Crystal & Symmetry & System & measured & Functional & Calculated smallest direct gap [eV] \\
\hline
lanthanum yttrium oxide & P3m1 & uniaxial strain ε = +1.5% along [0001] & - & PBE & 4.470 \\
ZrHfPbBaO6 & Pmmm & +3% (001) biaxial strain & - & HSE06@PBE & 5.052 \\
Al2GaP2As & P3m1 & - & - & HSE06@PBE & 2.291 \\
barium selenide & Fm-3m & in the BaS lattice & unstrained BaSe (NaCl structure, Fm-3m): smallest direct gap = 3.66 eV (2 K, at X) & HSE06@PBE & 2.781 \\